With SevenNet-0 (machine-learned potential), we obtain for TiSi2O6 [C2] a cell volume per atom of 15.9 Å³ per atom.

Calculations on VNbO4 [Cmmm] (uniaxial [100] strain of -1.5%) with HSE06 hybrid DFT yield a max. atomic spin moment ms of 1.470 μB.

Calculations on Na3Fe3PtO8 [R-3m] (in the Na3Fe3NiO8 lattice) with DFT (PBE) yield a max. atomic spin moment ms of 3.898 μB.

With DFT (PBEsol), we obtain for CSi5 [P3m1] a cell volume per atom of 16.6 Å³ per atom.

Calculations on In2GaAsSb2 [Imm2] (+3.6% biaxial strain parallel to (010)) with DFT (PBEsol) yield a cell volume per atom of 31.9 Å³ per atom.

Calculations on ZrGeO4 [Pmn21] (+1.5% biaxial strain parallel to (100)) with r2SCAN meta-GGA yield an orientationally averaged effective hole mass (harmonic average) of 1.886 m_e, an energy difference ΔE with respect to the unstrained lattice of 5.323 meV atom⁻¹ and a mean in-plane stress σ∥ (positive = tensile) of 5.379 GPa.

With PBE+D3(BJ), we obtain for AuHg3O2 [Pmma] (in the TlHg3O2 lattice) an electronic density of states near the Fermi level (within about 0.4 eV) of 0.427 states/eV per atom.

With DFT (PBEsol), we obtain for ordered Sn0.5Si0.5O2 [Cmmm] a cell volume per atom of 9.9 Å³ per atom.

Calculations on CdZn3S4 [P3m1] with r2SCAN meta-GGA (remark: without LO-TO splitting) yield a top zone-centre optical mode of 344 cm^-1.

With HSE06@PBE, we obtain for a two-dimensional (2D) nanosheet of SnGeSeTe (uniaxial strain of +0.8% in the sheet plane, transverse to the shortest primitive vector) (remark: doubtful: the step to a band edge, which was taken from another method's bands, may not hold here) a VBM depth below vacuum of 3.93 eV.

Calculations on La2PbZrO6 [R-3] with DFT (PBEsol) yield a calculated smallest valence-to-conduction band gap at the same k-point of 2.680 eV.

With PET-OMAD-S (machine-learned potential), we obtain for Ni2Ge [P63/mmc] (external pressure of 20 GPa) a cell volume per atom of 10.5 Å³ per atom.